DFT results

Ga1 N1, Si dopant on a N site, charge 0, spin 1/2, about C1 symmetry, nucleus: Ga with 4 N at 1.93 to 1.95 Å, 4.94 Å from the atom with the most spin; PBEsol on HSE06 geometries; ⁶⁹Ga nuclear quadrupole coupling eQV_zz/h: -3.57 MHz; net spin within the atom's Voronoi cell: 0.006 electrons